We ran PET-MAD-S 1.6 (machine-learned potential) on Ca2Ag8BiSb (P-4m2) and found that its energy of mixing from CaAg4Bi and CaAg4Sb in the F-43m structure is -0.505 meV/atom.